Calculations on Rh2NiPtPb8 [P422] with PET-OMat-S (machine-learned potential) yield a transverse speed of sound in a polycrystal of 1.268 km/s and an elastic Debye temperature of 149.2 K.
With SevenNet-l3i5 (machine-learned potential), we obtain for B4P3N [No. 186] a transverse speed of sound in a polycrystal of 6.386 km/s and an elastic Debye temperature of 966.5 K.
With PET-MAD-S 1.6 (machine-learned potential), we obtain for ZrMoWN3 [No. 36] a transverse speed of sound in a polycrystal of 3.760 km/s and an elastic Debye temperature of 563.0 K.
With PET-MAD-S 1.6 (machine-learned potential), we obtain for Nb5VSn2 [No. 115] a transverse speed of sound in a polycrystal of 2.475 km/s and an elastic Debye temperature of 314.4 K.
With MACE-MPA-0 (machine-learned potential), we obtain for Pd4SiGe3 [Pm] a transverse speed of sound in a polycrystal of 2.238 km/s and an elastic Debye temperature of 296.7 K.
Calculations on ordered Si0.875Ge0.125 [No. 215] with DFT-r2SCAN yield a transverse speed of sound in a polycrystal of 4.953 km/s and an elastic Debye temperature of 595.4 K.
With MACE-MPA-0 (machine-learned potential), we obtain for SrCaCd4Sb4 [No. 12] a transverse speed of sound in a polycrystal of 1.516 km/s and an elastic Debye temperature of 162.2 K.
With DFT-PBE, we obtain for Si6Sn5Ge [P31m] a transverse speed of sound in a polycrystal of 2.988 km/s and an elastic Debye temperature of 328.0 K.
With PET-MAD-S 1.6+D3(BJ) (machine-learned potential), we obtain for Cd4Zn2TeS5 [No. 5] a transverse speed of sound in a polycrystal of 1.976 km/s and an elastic Debye temperature of 228.7 K.
With SevenNet-l3i5 (machine-learned potential), we obtain for Cd4SnSiO8 [No. 216] a transverse speed of sound in a polycrystal of 2.252 km/s and an elastic Debye temperature of 318.8 K.
Calculations on In2AsSb [P3m1] with DFT-PBE (remark: doubtful: the k-mesh, or the interpolation on it, may be too coarse) yield a transverse speed of sound in a polycrystal of 1.870 km/s and an elastic Debye temperature of 193.9 K.
Calculations on Al3GaP2As2 [Pm] with DFT-PBEsol yield a transverse speed of sound in a polycrystal of 3.537 km/s and an elastic Debye temperature of 420.9 K.
With PET-OMAD-S+D3(BJ) (machine-learned potential), we obtain for Sr2Ca2AsPBr2 [No. 139] a transverse speed of sound in a polycrystal of 2.634 km/s and an elastic Debye temperature of 292.1 K.
Calculations on InGaAl2O6 [No. 146] with SevenNet-0 (machine-learned potential) yield a transverse speed of sound in a polycrystal of 4.023 km/s and an elastic Debye temperature of 621.0 K.
With PET-OMat-S (machine-learned potential), we obtain for Sr7CaIn2Bi2 [Fmm2] a transverse speed of sound in a polycrystal of 1.547 km/s and an elastic Debye temperature of 149.7 K.
With DFT-PBEsol, we obtain for YScAlN3 [No. 10] a transverse speed of sound in a polycrystal of 4.990 km/s and an elastic Debye temperature of 734.6 K.
Calculations on CsRbPdBrCl5 [No. 44] with PET-OMAD-S+D3(BJ) (machine-learned potential) yield a transverse speed of sound in a polycrystal of 1.579 km/s and an elastic Debye temperature of 175.9 K.
Calculations on NaAg3Li4S4 [No. 215] with SevenNet-0 (machine-learned potential) yield a transverse speed of sound in a polycrystal of 1.891 km/s and an elastic Debye temperature of 238.6 K.
Calculations on Zn4Se2TeS [No. 121] with SevenNet-l3i5 (machine-learned potential) yield a transverse speed of sound in a polycrystal of 2.075 km/s and an elastic Debye temperature of 240.0 K.
Calculations on Ba3SrAl2Nb2O12 [No. 107] with DFT-PBEsol yield a transverse speed of sound in a polycrystal of 4.201 km/s and an elastic Debye temperature of 597.3 K.
With PW91, we obtain for ordered Na0.75Li0.25H [No. 221] a transverse speed of sound in a polycrystal of 4.138 km/s and an elastic Debye temperature of 577.1 K.
Calculations on Ba4F4BrClI2 [No. 107] with SevenNet-l3i5 (machine-learned potential) yield a transverse speed of sound in a polycrystal of 1.556 km/s and an elastic Debye temperature of 168.6 K.
With SevenNet-l3i5 (machine-learned potential), we obtain for Cs4AgAu3O4 [No. 42] a transverse speed of sound in a polycrystal of 1.151 km/s and an elastic Debye temperature of 125.8 K.
Calculations on ZrTiNi8As4 [Cmmm] with PET-OMat-S (machine-learned potential) yield a transverse speed of sound in a polycrystal of 2.710 km/s and an elastic Debye temperature of 383.9 K.